Calculated properties

r2SCAN run on amorphous SiO2/HfO2 with an oxide layer of 50% Be and 50% Sc (remark: a learned potential made the glass) finished: threshold voltage shift = -0.021 V, added thickness = 1.67 Å, formation energy E_f per cation (crystalline oxide reference) = 0.336 eV